1. the reaction WCl5(g) + 5/2 CH3OH(g) → W(s) + 5/2 HCHO(g) + 5 HCl(g): rev-vdW-DF2 (remark: this method missed its lab check, putting depositions too far uphill) electronic energy change of the reaction, ΔE 3.61 eV, Gibbs free energy of reaction at 200 °C and 1 bar partial pressure of each gas 0.47 eV, Gibbs free energy of reaction at 300 °C and 1 bar partial pressure of each gas -0.05 eV, Gibbs free energy of reaction at 400 °C and 1 bar partial pressure of each gas -0.57 eV